DFT results

Task: estimate the r²SCAN result for Mg₃Ni₂Pd in P4/mmm.
Answer: principal component of the electric field gradient at the nickel site -0.32 ×10²¹ V/m², EFG asymmetry parameter η at the Ni site 0.00, magnitude of the Ni quadrupole coupling constant 1.26 MHz, highest Ni NQR frequency 0.629 MHz, principal component of the electric field gradient at the palladium site 0.54 ×10²¹ V/m² and EFG asymmetry parameter η at the Pd site 0.00

Task: estimate the r²SCAN result for Hf4BSe5 in C2/m.
Answer: principal component of the electric field gradient at the boron site -0.30 ×10²¹ V/m², EFG asymmetry parameter η at the B site 0.24, magnitude of the B quadrupole coupling constant 0.290 MHz and highest B NQR frequency 0.146 MHz